Computed values

PET-OMat-S (machine-learned potential) run on Hg2PbSiAs4 (I-42m) finished: E_form = 0.09 eV/atom
MACE-MPA-0 (machine-learned potential) run on tetragonal Co₂Ni₂GeSi (P4/mmm) finished: lowest zone-centre optic mode frequency (negative when imaginary) = 69.59 1/cm
GGA-PBEsol run on orthorhombic InGe₂Te₃ (Immm) finished: Debye temperature (elastic) = 226.2 K
GGA-PBEsol run on trigonal IrAgCu₂Al₄ (P3m1), uniaxially strained by +1.6% along [0001] finished: volume = 15.1 Å3/atom